Q: What does HISS give for NaCaLaBr6 in P3?
A: The volume is 28.1 Å³/atom.

Q: What does r²SCAN+SOC give for trigonal Pt-Au compound Pt3Au2 in P-3m1?
A: The formation energy is 0.05 eV/atom.

Q: What does HSE06 hybrid DFT give for tetragonal Ta-Ir-Cu compound TaIr2Cu in I4/mmm ((001) in-plane biaxial strain of +0.8%) (remark: without LO-TO splitting)?
A: The highest zone-center phonon frequency is 210 cm-1.

Task: estimate the optB86b-vdW result for orthorhombic platinum nickel boride PtNiB2 in Pmn2_1.
Answer: volume 9.7 Å³/atom